First-principles data

Formula  Space group  System  Theory  Remark  Result
lanthanum indium zinc selenide LaInZnSe3  P21/m  -  HSE06  -  compression modulus 20 GPa
intermetallic MgGa3  Pm-3m  neutral Ga-site vacancy, gallium-rich, 32 atoms/cell  r2SCAN  -  formation enthalpy 0.23 eV
La2IrAg  R-3m  (11-20) surface, 8.4 Å film  HISS  -  calculated VBM–CBM gap 0.00 eV
A15 Nb3Si  Pm-3n  Au substituting for Si, 1 in 8  r2SCAN-L  -  DOS within ~0.4 eV of E_F 1.031 states/eV per atom
intermetallic AuIn3  Pmmn  (0 0 1) slab, 18.1-Å-thick slab  PBEsol  -  surface energy 0.51 J/m^2
intermetallic TiNbMo2  F-43m  neutral Ti antisite on the Mo site (next to 4 Mo and 4 Ti), supercell of 32 atoms  MS-B86bl  -  DOS within ~0.4 eV of E_F 1.166 states/eV per atom
intermetallic CoPd  P3m1  Zn on the Co site (site 1 of 6), with 16.7% zinc  PBEsol  -  DOS within ~0.4 eV of E_F 1.044 states/eV per atom; spin polarization near the Fermi level -44.90 %; total spin magnetic moment of the cell 10 μB; maximum local spin moment 1.873 μB
yttrium hafnium nitride YHf5N6  C2/m  -  r2SCAN  -  atomic volume 12.0 A^3/atom
Sn3O4  P21/c  As substituting for O (site 1 of 2), 1 in 16  optB88-vdW  doubtful  total spin magnetic moment of the cell 0.002 μB; maximum local spin moment 0.001 μB
intermetallic MgZrPdCu  F-43m  (1 1 0) slab, 13.6-Å-thick slab  r2SCAN+SOC  -  DOS within ~0.2 eV of E_F 0.716 states/eV per atom
tin tantalum oxide SnTaO3  C2  (1 0 0) slab, 7.7-Å-thick slab  HSE06  -  calculated VBM–CBM gap 0.96 eV
intermetallic AgCu9  P4/m  (1 0 1) slab, 12.2-Å-thick slab  PBEsol+D3  doubtful: it includes the strain energy of another functional's geometry  surface energy 2.74 J/m^2
Sr2Au3Zn4Sn  P-4m2  -  PET-OMat-S (machine-learned potential)  -  C44 18.78 GPa; Hill-averaged Poisson ratio 0.374
lanthanum indium nitride La6In2N  Fm-3m  (1 1 1) slab, 11.6-Å-thick slab  HISS  doubtful: it includes the strain energy of another functional's geometry  surface energy 0.84 J/m^2
intermetallic ZrCoGa  P-62m  -  MACE-MPA-0 (machine-learned potential)  -  heat of formation -0.57 eV atom⁻¹
calcium cobalt antimonide CaCoSb2  P4/nmm  -  PBEsol  -  compression modulus 57 GPa